Ta₆GeSb (Pm3̄)
functional: GGA-PBEsol
formation enthalpy: -0.2 eV atom⁻¹

CdI2-type SiS2 (P-3m1)
functional: r²SCAN+D4
formation enthalpy: -0.7 eV atom⁻¹
experiment: SiS2 (Ibam): formation enthalpy -250.6 kJ/mol, or -0.8658 eV/atom (298 K)

KLiVF₆ (P312)
functional: r²SCAN
formation enthalpy: -3.1 eV atom⁻¹

WCu7 (Fm-3m)
functional: BEEF-vdW
formation enthalpy: 0.3 eV atom⁻¹

V₂GaSi (P6₃/mmc)
functional: r²SCAN+SOC
formation enthalpy: 0.0 eV atom⁻¹

Rh₃Te₄ (C2/m)
functional: LDA
remark: doubtful: it includes the strain energy of another functional's geometry
formation enthalpy: -0.4 eV atom⁻¹

Sr₂Pd₃AgBi₄ (P4̄m2)
functional: GGA-PBEsol
formation enthalpy: -0.5 eV atom⁻¹

In₂Al₃As₄Bi (I4̄m2)
functional: SCAN
remark: doubtful: it includes the strain energy of another functional's geometry
formation enthalpy: -0.3 eV atom⁻¹

Zr₄CoNi (I422)
functional: optB88-vdW
formation enthalpy: -0.3 eV atom⁻¹

Ni₃Ag₃Ga₂ (Pmmm)
functional: r²SCAN
formation enthalpy: 0.0 eV atom⁻¹

MgAl2SiO6 (P-3m1)
functional: RPA@r²SCAN
formation enthalpy: -2.9 eV atom⁻¹

Sr₂CuH₆ (P3̄m1)
functional: r²SCAN
formation enthalpy: -0.3 eV atom⁻¹

In₂Al₂SbAs₃ (Cmmm)
functional: PET-MAD-S 1.6 (machine-learned potential)
formation enthalpy: -0.1 eV atom⁻¹

PbHg₄SSe₄ (R3m)
functional: mBEEF
remark: doubtful: it includes the strain energy of another functional's geometry
formation enthalpy: -0.1 eV atom⁻¹

Mn₂FeGaN (P4/mmm)
functional: LDA
remark: doubtful: it includes the strain energy of another functional's geometry
formation enthalpy: -0.2 eV atom⁻¹

NaLi₂YP₂ (P3̄m1)
functional: MACE-MPA-0 (machine-learned potential)
formation enthalpy: -0.9 eV atom⁻¹